Calculated properties

| formula | system | functional | remark | stable charge state across the band gap of monolayer MoS₂ [e] |
|---|---|---|---|---|
| F-decorated V_O near the interface between amorphous Al₂O₃ and monolayer MoS₂ | in the amorphous Al₂O₃, 1.5 Å away from interface 1 | HSE06+D3(BJ) | one site in one model; shallow levels aren't counted | 1 |